DFT results

Formula, Space group, Method, Volume per atom [A^3/atom]
Sc2Pt4Si3, #64, r2SCAN, 15.7
Ca2Ga2Se2S3, #164, r2SCAN+rVV10, 24.0